Calculated properties

An In atom (with a share of the trapped electrons; neighbours O at 2.21, 2.23, 2.29, 2.33 and 2.60 Å; nearest metal Ga at 2.60 Å; 1.83 Å from the defect) at an O vacancy holding one H (charge -1; as H on metal; the missing O was bonded to 2 In and 1 Ga; nearest metals Ga at 1.5 Å, In at 1.8 Å, In at 2.3 Å, Zn at 3.1 Å and Zn at 3.2 Å) in a-InGaZnO4 cooled at a rate of 3 × 10¹² K/s was studied in r2SCAN (remark: not checked against measurements; a learned potential made the glass; it may ionize in a larger cell; metals trap two of the electrons, and in HSE06 such forms are almost never as stable as charge +1; without the cell's charged background, about 0.2 eV higher per unit of positive charge; with the core hole its sign may differ), where its initial-state In 1s binding-energy shift (relative to its element's mean in the defect-free film) equals 0.25 eV and its initial-state In 1s binding-energy shift (relative to the same atom without the defect) equals -0.04 eV.